DFT results

- Co$_4$Be$_{17}$Al$_3$ in I$\bar{4}$2m: r²SCAN calculated density 3.80 g/cm^3, ΔE vs. competing phases 5 meV/atom, E$_{coh}$ 4.21 eV/atom, DOS at E$_F$ 0.17 per eV per atom
- TlScZr$_3$Ti$_4$O$_{16}$ in P1: r2SCANh (remark: without LO-TO splitting) top zone-centre optical mode 800 cm^-1
- orthorhombic lithium superoxide: HSE06, on the structure from r2SCAN, of the electrons alone, at long wavelengths optical birefringence 0.124, refractive index (RI) 1.653
- Ag$_3$Zn$_3$In in I4mm: r²SCAN calculated density 8.98 g/cm^3, ΔE vs. competing phases 63 meV/atom, DOS at E$_F$ 0.25 per eV per atom
- half-Heusler ScPtSb in F-43m: r2SCAN+rVV10 formation energy from the elements -1.29 eV/atom
- orthorhombic BeHgTe2 in Pmc21: r2SCAN+rVV10 cell volume per atom 27.9 Å³ per atom
- (0001)-oriented Zr$_3$Ta$_2$Ge$_3$ surface in P6$_3$/mcm: r²SCAN WF 3.60 eV
- VS in Pmmn: HSE calculated E$_g$ (direct) 2.42 eV
- L21 Rh$_2$MnGe: GGA-PBEsol phonon-limited resistivity along the most conductive direction at room temperature 23.58 uOhm cm, average current spin polarisation with electron–phonon scattering alone 47 %, absolute value of the average spin polarisation of the phonon-limited current 47 %, highest spin polarisation of the phonon-limited conductivity along any direction 47 %
- PbBiMnO4 in P-421c: r2SCAN+U formation energy from the elements -1.54 eV/atom
- TiNb2 in P-3m1: anisotropic Eliashberg theory in r2SCAN r2SCAN superconducting critical temperature from the anisotropic Eliashberg equations with any spin–orbit coupling (SOC) correction applied 11.6 K
- Mg2CdZnSe4 in I-42m, (114) surface: r2SCAN+rVV10 E$_{surf}$ 0.76 J m-2
- Cd3ZnS4 in I-42m: HSE calculated E$_g$ (direct) 2.32 eV
- Mg$_3$TaON$_3$ in R3m: r²SCAN net magnetic moment μ 0.00 μB/atom
- (100)-oriented MnGe$_3$O$_8$ surface in Immm: r²SCAN E$_{surf}$ 1.20 J m-2
- Y2GaAl5 in Cmcm: r²SCAN calculated density 4.14 g/cm^3, ΔE vs. competing phases 22 meV/atom, E$_{coh}$ 4.10 eV/atom, DOS at E$_F$ 0.24 per eV per atom